Ti-alloyed polar Pca2₁ Hf0.5Zr0.5O2 with Ti on 3.12% of cation sites (fully relaxed, single Zr16Hf15TiO64 SQS) was studied in PBEsol (remark: not checked against measurements), where its calculated band gap E_g (counting any defect levels) equals 3.03 eV.

Diffusion of interstitial oxygen in cobalt [Fm-3m, #225] (ferromagnetic state) was studied in PBEsol + harmonic transition-state theory on rescaled RPBE geometries and vibrations (remark: the same calculation in RPBE missed its lab check on diffusivities), where its log₁₀ D (D in m²/s) at 100 °C equals -21.8, its log₁₀ D (D in m²/s) at 400 °C equals -14.9, its log₁₀ D (D in m²/s) at 800 °C equals -11.8, its diffusion E_a (local Arrhenius slope, 400 °C) equals 1.14 eV and its log10 of the diffusion pre-exponential factor D_0 (m²/s) at 400 °C equals -6.4.

Within r2SCAN+rVV10, a VN(001)/P4mm-PbTiO3(001)/VN(001) capacitor under short-circuit boundary conditions (17 cation planes thick, ending in TiO2, rock-salt VN strained to fit the film, abrupt single-domain model, planes counted from the interface that the polarization points away from) (remark: not checked against measurements; the electrode is strained by up to 5.3%) is found to have an avg. cation Bader charge, cation plane no. 13 of 2.29 e, an avg. cation Bader charge, cation plane no. 14 of 1.43 e, an avg. cation Bader charge, cation plane no. 15 of 2.28 e, an avg. cation Bader charge, cation plane no. 16 of 1.44 e and an avg. cation Bader charge, cation plane no. 17 of 2.00 e.

an isolated copper adatom on the clean (0001) face of alpha-phase Al2O3 was studied in rev-vdW-DF2 (remark: the same calculation in r2SCAN+rVV10 missed its lab check on metal adatoms), where its E_ads (vs. isolated atom, negative = bound) equals -1.067 eV.

Within r2SCAN-D4/SMD//B3LYP-D4, the aqueous cleavage of the Si-N bond of Si(OPO(OH)2)(OH)2-NHSiH3 (a cluster model of nitride in phosphoric acid) by HF (associative attack at 1 molar etchant, with 3 more water molecules included explicitly) (remark: this method missed its lab check; ωB97M-V's Si-N barriers are far below those from measured etch rates) is found to have a ΔG‡(25 °C, largest rise from reactants or any earlier minimum) of 29.8 kJ/mol and a common logarithm of the transition-state theory (TST) rate per bond per second in 1 molar etchant at 25 °C of 7.6.

Within PBEsol, the CsCl-type RuAl(110) / 4 atomic planes of hcp Ti(0001) / CsCl-type RuAl(110) junction (lowest layer named first, shared in-plane supercell holding 6:10:6 surface cells, peak strain 1.1%, angle between close-packed rows across the lower interface 19°, across the upper 19°) (remark: the same calculation in r2SCAN missed its lab check; an idealized interface) is found to have a work of adhesion W_ad between the Ti layer and the top RuAl layer of 4.77 J m⁻².

The reaction O-H* + Si(nBu)(OH)3 → O-Si(nBu)(OH)2* + H2O (Si(nBu)(OH)3 = butyltrihydroxysilane) on methylated amorphous SiO2 (a model of SiOCH), with 2.8 Si-CH3 and 1.4 OH per nm² (1.45 nm² cell, gas at 10 Pa) was studied in transition-state theory on ωB97M-V//r2SCAN+rVV10 (remark: r2SCAN+rVV10 missed its lab check on sticking probabilities; one patch of a glass that a learned potential made; the slab may have a lower form; with estimated vibrations), where its lg(r_net / s⁻¹) per site, competing pathways excluded, T = 150 °C equals -6.8, its lg(r_net / s⁻¹) per site, competing pathways excluded, T = 250 °C equals -6.1, its lg(r_net / s⁻¹) per site, competing pathways excluded, T = 350 °C equals -5.7 and its lg(r_net / s⁻¹) per site, competing pathways excluded, T = 450 °C equals -5.3.

the gas-phase dissociative ionization e⁻ + Si(CH2Ph)Cl3 → Si(CH2Ph)Cl2⁺ (rearranged) + Cl + 2 e⁻ was studied in ωB97M-V//ωB97X-D3(BJ) (remark: not checked against measurements), where its thermochemical reaction threshold ΔE(0 K) equals 11.49 eV.

An In atom (bonded to 5 O; 2.63 Å from the defect) at an O vacancy holding one H (charge -1; as H on metal; the missing O was bonded to 4 In; nearest metals In at 2.2 Å, In at 2.4 Å, In at 2.5 Å, In at 2.6 Å and In at 2.6 Å) in amorphous 10:1:1 indium-gallium-zinc oxide was studied in HSE06 on r2SCAN geometries (remark: such values missed their lab check, which had only other elements; a learned potential made the glass; it may ionize in a larger cell; metals trap two of the electrons, and in HSE06 such forms are almost never as stable as charge +1), where its C_Q(¹¹⁵In) equals -391 MHz.

the gas-phase protolysis Pt(CH3)2(cod) + N2H4 → Pt(NH2NH)(CH3)(cod) + CH4 (cod: 1,5-cyclooctadiene) was studied in PBE0-D3(BJ)//ωB97X-D3(BJ) (remark: the same calculation in ωB97M-V missed its lab check on activation energies), where its enthalpy of activation at 298 K (singlet pathway, from separated reactants) equals 134.5 kJ/mol.

Within PBEsol, wurtzite GaN alloyed with Mg and Hf at 8.33% and 8.33% of the cation sites, respectively (zero pressure, single Ga40Mg4Hf4N48 SQS realization, lowest switching path found with all atoms free to move independently, 48 f.u.) (remark: not checked against measurements) is found to have a ΔE_sw (switching barrier) of 96.0 meV per formula unit.

Within r2SCAN+rVV10//rev-vdW-DF2, an adlayer of C6H6 on Si-terminated hexagonal MoSi2(10-11) (1.07 nm² cell) (remark: not checked against measurements; a wider cell binds a lone adsorbate more strongly) is found to have a mean adsorption energy per adsorbate at 0.9 per nm² (negative values mean binding) of -0.31 eV.

Within r2SCAN+rVV10, aluminum atom replacing hafnium in a free-standing 1T-HfS2 monolayer (remark: such values missed their lab check) is found to have a (+/−) transition level above the valence band of 0.01 eV, a (+/−) transition level below the conduction band of 1.62 eV and a vacuum-referenced (+1/-1) charge transition level of -6.70 eV.

an isolated pair of neutral Sr and Hf atoms (lowest electronic state found, the interaction energy over the bare nuclei's repulsion) was studied in scalar-relativistic r2SCAN (remark: not checked against measurements; lacks spin-orbit coupling, which matters here), where its interatomic screening function at 1.8 Å separation equals 0.000397, its interatomic screening function at 2 Å separation equals 0.000194, its interatomic screening function at 2.2 Å separation equals 8.75e-05, its interatomic screening function at 2.4 Å separation equals 3.1e-05, its interatomic screening function at 2.6 Å separation equals -4.45e-06 and its interatomic screening function at 2.8 Å separation equals -2.93e-05.

the gas-phase reaction Al(CH3CH(CH2)CH3)2(CH2CHCH2) → Al(CH3CH(CH2)CH3)(CH2CHCH2)(CH3CHCH2) + CH3 was studied in a collision-limit estimate on ωB97M-V//PBE0-D3(BJ) with Lindemann falloff (remark: not checked against measurements), where its log10 of the upper-bound first-order rate constant (s⁻¹) at 300 °C under 100 Pa of N2 equals -10.1.

Within r2SCAN, an Ga atom inserted into amorphous Si2N2O (mean over the most stable site of each cell) (remark: not checked against measurements; a learned potential made the glass; the guest binds to a flaw of the glass in some cells; an electronic state is unsure) is found to have a (+/0) donor level above the valence band of 2.17 eV.